Computed values

- SnSi2 (space group I4/mmm): AM05 near-Fermi-level density of states (DOS, window half-width ≈ 0.2 eV) 0.455 states/eV per atom, mean Fermi velocity ⟨vF⟩ 12.55 10⁵ m/s
- MgCu4Sn (space group F-43m), +1.5% uniaxial strain along [110]: BLYP (remark: doubtful) near-Fermi-level density of states (DOS, window half-width ≈ 0.2 eV) 0.145 states/eV per atom